Simulation summary

Calculations on BaPd2Ge (Cmcm) with r²SCAN yield an average volume per atom of 23.5 Å³/atom.

With HSE06, we obtain for Cs4SnO4 (P21/c) a calculated Eg of 4.11 eV.

Calculations on C₁₂H₁₄N₂O₄Zn (P-1, no. 2) with HSE06 yield a calculated Eg of 2.57 eV.

With r²SCAN, we obtain for Ga₄Au₃PdSr₂ (P-4m2, no. 115) a shear modulus of elasticity of 23.0 GPa, a Young modulus of 62.8 GPa, a transverse contraction ratio of 0.37, a D_calc of 9.09 g/cm³, a bulk modulus −V(∂P/∂V) of 78.8 GPa and an elastic anisotropy index Aᵁ of 1.0.